HSE predicts that K₂CdSnS₃Se in Cm, no. 8 (remark: without LO-TO splitting) has a highest zone-center phonon frequency of 349 cm⁻¹. MACE-MPA-0 (machine-learned potential) predicts that Mn₃ZnC in Pm3̄m, no. 221 (+1.2% biaxial strain in the (110) plane) (remark: without LO-TO splitting) has a highest zone-center phonon frequency of 577 cm⁻¹.